First-principles data

Compound	Space group	Case	measured	Method	Calculated smallest direct gap [eV]
chalcopyrite cadmium tin phosphide	I-42d	structure relaxed with r2SCAN+rVV10	band gap = 1.17 eV (chalcopyrite, 298 K, direct)	QSGW with the vertex	1.20
rock-salt SrS	Fm-3m	-	smallest direct gap = 4.83 eV (NaCl type, single crystal, 2 K, direct gap at X point)	r2SCANh	4.01
defect chalcopyrite zinc gallium selenide	-	-	band gap = 2.2 eV (defect chalcopyrite, 298 K, approximate)	vdW-DF2	0.87
chalcopyrite AgFeSe<sub>2</sub>	-	using the r²SCAN-relaxed structure	-	r2SCAN0	2.85